{"compound": "KNaEuNbO5", "space_group": "P4/nmm, #129", "system": "W-on-Nb substitution, 1 in 4", "method": "r²SCAN", "net μ_spin per cell [μB]": 25, "largest atomic spin magnetic moment [μB]": 6.246}
{"compound": "KNaPdSe2", "space_group": "Cmc21, #36", "system": "Ag-on-Pd substitution, 1 in 6", "method": "GGA-PBEsol", "net μ_spin per cell [μB]": 1, "largest atomic spin magnetic moment [μB]": 0.171}